Simulation summary

Ag3Cu [P4/mmm], (110) surface, 6.0 Å film | r2SCAN | average distance from each atom to its closest neighbor: 2.682 Å | slab thickness between the outermost nuclei: 4.140 Å | shortest interatomic contact: 2.582 Å
GaAlIn3BP6 [Cm] | PET-MAD-S 1.6+D3(BJ) (machine-learned potential) (remark: doubtful: the cell and its end members may not have kept one structure) | mixing enthalpy with respect to Cm GaAl4BP6 and Cm GaIn4BP6: -16.33 meV/atom
cubic Ni7Zn [Fm-3m], neutral zinc on the nickel site (next to 10 Ni and 2 Zn), 32-atom simulation cell, Ni-rich chemical potentials | MACE-MPA-0 (machine-learned potential) | energy of formation: 0.1 eV
orthorhombic F4Ir(100) slab [Fdd2], 7.0 Å thick film | PBEsol (remark: doubtful) | highest spin moment of any atom: 1.326 μB